Ba2Cd (I4/mmm) by r2SCAN+rVV10 → ε_1 at 633 nm -6.1, imaginary permittivity ε″ at 633 nm 7.7
NiAgIn (Cmcm) by r2SCAN → ε_1 at 633 nm -1.6, imaginary permittivity ε″ at 633 nm 12
LaNi2SnGe (P4/nmm) by r2SCAN → ε_1 at 633 nm -0.50, imaginary permittivity ε″ at 633 nm 15
Sn2TaNbTe4 (P-6m2) by r2SCAN+rVV10 → ε_1 at 633 nm 6.6, imaginary permittivity ε″ at 633 nm 14
Zr2As (Pnma) by r2SCAN → ε_1 at 633 nm 1.6, imaginary permittivity ε″ at 633 nm 19
Ca2LaCu6 (P6/mmm) by r2SCAN → ε_1 at 633 nm -9.8, imaginary permittivity ε″ at 633 nm 10
Ca3NbPd12 (P4/mmm) by r2SCAN → ε_1 at 633 nm -1.1, imaginary permittivity ε″ at 633 nm 24
Ni3Ir (Pmm2) by r2SCAN → ε_1 at 633 nm -15, imaginary permittivity ε″ at 633 nm 31
LaRuCu (Imma) by r2SCAN → ε_1 at 633 nm -0.91, imaginary permittivity ε″ at 633 nm 24
TiTaCo2 (P4/mmm) by r2SCAN → ε_1 at 633 nm 10, imaginary permittivity ε″ at 633 nm 19
Ta5Mn4Rh (P4/mmm) by r2SCAN → ε_1 at 633 nm 14, imaginary permittivity ε″ at 633 nm 31
Ni2SbAs (Pbcm) by r2SCAN → ε_1 at 633 nm -10, imaginary permittivity ε″ at 633 nm 14
Pt3Se4 (R-3m) by r2SCAN+rVV10 → ε_1 at 633 nm -1.6, imaginary permittivity ε″ at 633 nm 25
MgGaN (P4/nmm) by r2SCAN → ε_1 at 633 nm -2.2, imaginary permittivity ε″ at 633 nm 1.9
Mg4Ir7Sb6 (Im-3m) by r2SCAN → ε_1 at 633 nm 14, imaginary permittivity ε″ at 633 nm 21
Ti2RhPd2 (Cmcm) by r2SCAN → ε_1 at 633 nm 16, imaginary permittivity ε″ at 633 nm 17
La4GeS3 (I4/mmm) by r2SCAN+rVV10 → ε_1 at 633 nm 1.9, imaginary permittivity ε″ at 633 nm 6.8
Pd7Sb3 (C2/m) by r2SCAN → ε_1 at 633 nm -4.7, imaginary permittivity ε″ at 633 nm 15
NaCeAu2P2 (P-3m1) by r2SCAN → ε_1 at 633 nm 12, imaginary permittivity ε″ at 633 nm 15
AuSn2GeTe4 (P2/m) by r2SCAN+rVV10 → ε_1 at 633 nm -11, imaginary permittivity ε″ at 633 nm 35
Sc4NSe2S (P2/m) by r2SCAN → ε_1 at 633 nm 1.0, imaginary permittivity ε″ at 633 nm 7.1
Ba5Ag6 (Cmmm) by r2SCAN → ε_1 at 633 nm -5.5, imaginary permittivity ε″ at 633 nm 11
Ba2Sn3Bi2 (C2/m) by r2SCAN+rVV10 → ε_1 at 633 nm -5.2, imaginary permittivity ε″ at 633 nm 20
MgRh2Al3 (Cmcm) by r2SCAN → ε_1 at 633 nm -4.5, imaginary permittivity ε″ at 633 nm 6.5